Computed values

- the (21-32) twin boundary in AlB2-type TiB2: DFT (r2SCAN) minimum B-B internuclear distance 1.72 angstrom, minimum B-Ti distance 2.15 angstrom, minimum Ti-Ti internuclear distance 2.70 angstrom